{"formula": "F1 K1 O6 Te3", "sg": "No. 148", "xc": "r2SCAN shifted to the HSE06 gap", "direct optical absorption onset E_onset at 1 μm⁻¹ [eV]": 4.60, "computed absorption edge offset above Eg [eV]": 0.13, "direct optical absorption onset E_onset at 10 μm⁻¹ [eV]": 4.93, "α_direct at λ = 589 nm [per μm]": 0.00, "η_max of an ideal 0.5 μm thick solar cell (direct transitions only) [%]": 0.0}
{"formula": "C2 O12 P2 Sn4", "sg": "No. 14", "xc": "r2SCAN shifted to the HSE06 gap", "direct optical absorption onset E_onset at 1 μm⁻¹ [eV]": 3.60, "computed absorption edge offset above Eg [eV]": 0.31, "direct optical absorption onset E_onset at 10 μm⁻¹ [eV]": 4.90, "α_direct at λ = 589 nm [per μm]": 0.00, "η_max of an ideal 0.5 μm thick solar cell (direct transitions only) [%]": 1.1}